Calculated properties

Calculations on a surface Hf atom (bonded to 5 O, and to F of the adsorbate; 1.4 Å below the adsorbate-free surface's top heavy atom) beside intact adsorbed CHF3 on bare m-HfO2(001) surface (surface coverage 0.95 nm⁻²) with PBEsol ΔSCF on r²SCAN+rVV10 geometries (remark: its lab check passed, but had no case like this; the surface is metastable, as it has a lower form; its calibration, in a metal, may not carry over; a bond of the surface opens; less sure for a transition metal in a compound) yield a Hf 4f7/2 BE (vs. E_vac of the adsorbate-free surface, one-point calibration to experiment) of 22.04 eV.